Simulation summary

formula & symmetry & case & functional & remark & result \\
\hline
In₂O₃:Si (Ia-3, 6.25% of In sites, [Si] = 1.9×10²¹ cm⁻³) & - & periodic array of neutral dopants, site beside 6 O, at the undoped r2SCAN lattice, site symmetry -3, no spin-orbit coupling & TASK on r2SCAN geometries & the same calculation in HSE06 missed its lab check; another form is close in energy, and other methods may prefer it & rise of the absorption edge (undoped host with as many electrons in rigid bands) 1.623 eV; optical effective mass (undoped host with as many electrons in rigid bands) 0.461 m_e; unscreened plasma energy (undoped host with as many electrons in rigid bands) 2.39 eV \\
dissociative electron attachment to gas-phase As(O)H₂ yielding As(O)H⁻ + H & - & - & CCSD(T)//ωB97X-D3(BJ) & not checked against measurements & thermochemical threshold energy at 0 K 0.29 eV \\
the gas-phase dissociative electron attachment e⁻ + SnH2(OMe) → SnH2 + OCH3⁻ & - & - & ωB97M-V//ωB97X-D3(BJ) & not checked against measurements & thermochemical threshold energy at 0 K 0.66 eV \\
polar orthorhombic (space group No. 29) ZrO₂ co-substituted with Gd (3.12% of cation sites) and Sc (3.12% of cation sites) plus compensating O-site vacancies (1.56% of O sites) & - & stress-free, one quasi-random Zr30GdScO63 cell, uniform polarization reversal through the tetragonal structure & LDA & the same calculation in r2SCAN+rVV10 missed its lab check; real films switch at far lower fields & intrinsic coercive field from the path's steepest slope (forward) 8.7 MV/cm; intrinsic coercive field from the path's steepest slope (backward) 8.3 MV/cm \\
gaseous SiMe3(NEt2) & - & name: (diethylamino)trimethylsilane & ωB97X-D3(BJ) & - & shortest Si-C distance (center to ligand) 1.871 Å; longest Si-C distance (center to ligand) 1.878 Å; Si-N distance 1.728 Å; smallest C-Si-C angle 108 degrees; largest C-Si-C angle 110 degrees; smallest C-Si-N angle 109 degrees \\
diamond cubic elemental silicon & Fd3̄m & vanadium at an interstitial site, charge +2, 3 unpaired electrons, no free-carrier scattering, 1e20 defects/cm³ & PBEsol (partly with r2SCAN force constants) + T-matrix and Boltzmann transport & the same calculation in r2SCAN missed its lab check on dopants that give free carriers; leaves out scattering by the defect's spin or reorientation & reduction of the lattice thermal conductivity at 300 K 36 %; added thermal resistivity at 300 K 4.2 m K/kW \\
amorphous In-Ga oxide (In:Ga = 1:1) & - & O atom (bonded to 1 In and 2 Ga; 3.72 Å from the defect) at an O vacancy holding two H (charge 0; as two H on metals; the missing O was bonded to 2 In and 1 Ga; nearest metals Ga at 1.9 Å, In at 2.1 Å, In at 2.2 Å, Ga at 3.6 Å and In at 3.7 Å) & r²SCAN & not checked against measurements; a learned potential made the glass; with the core hole its sign may differ & initial-state O 1s binding-energy shift (relative to its element's mean in the defect-free film) -0.14 eV; initial-state O 1s binding-energy shift (relative to the same atom without the defect) -0.05 eV \\
Al vacancy on Al-terminated D513 Cu2Al3(0001) & - & ideal cut & r²SCAN & not checked against measurements; another, rearranged cut of this plane is lower; this ideal face wouldn't be stable in equilibrium & Vineyard attempt frequency 34 THz; magnitude of the saddle's imaginary frequency 2.2 THz \\
gaseous BF3(C2H4) & - & - & PBE0-D3(BJ) & - & dipole moment 0.76 D; HOMO energy -8.39 eV; computed HOMO-LUMO gap 8.02 eV; zero-point energy 170.0 kJ/mol; standard entropy at 298 K 374 J/(mol K); harmonic wavenumber of the strongest infrared band 1465 cm-1 \\
removal of one oxygen atom from an isolated SnOCl₂ molecule to leave SnCl₂ & - & - & ωB97M-V//ωB97X-D3(BJ) & not checked against measurements & bond dissociation energy at 0 K 2.18 eV \\
reaction Ti(N(CH3)2)(NH2)* → Ti(N(CH3)2)* + NH2* on N/Ti-terminated TiN(100) & - & - & harmonic transition-state theory on RPBE//rev-vdW-DF2 & the saddle has no imaginary mode on a rigid slab & log10 of the forward rate constant in s⁻¹ (200 °C) -9.5; log10 of the forward rate constant in s⁻¹ (300 °C) -5.6; log10 of the forward rate constant in s⁻¹ (400 °C) -2.9; log10 of the backward rate constant in s⁻¹ (300 °C, per site at unit coverages) 9.1 \\
fluorine replacing one silicon atom in the topmost atomic plane of the cobalt/silicon-terminated (100) surface of CoSi & - & F relaxes off the site & BEEF-vdW on rescaled rev-vdW-DF2 geometries & the same calculation in rev-vdW-DF2 missed its lab check on pure metals & segregation energy (from the like site 4.4 Å deep, negative if this site is favored) -3.06 eV \\